formula, system, method, remark, "O 1s binding energy shift without final-state effects, relative to the O average in the defect-free film [eV]", defect-induced initial-state shift in the O 1s binding energy of the same atom [eV]
amorphous-phase InGaZnO4, "O atom (bonded to 1 In and 3 Zn; 2.53 Å from the defect) at an O vacancy (charge +2; the missing O was bonded to 2 In, 1 Ga and 1 Zn; nearest metals In at 2.3 Å, Zn at 2.4 Å, In at 2.5 Å, Ga at 2.8 Å and Zn at 3.3 Å)", DFT-r2SCAN, "not checked against measurements; a learned potential made the glass; without the cell's charged background, about 0.2 eV higher per unit of positive charge; with the core hole its sign may differ", 0.57, 0.63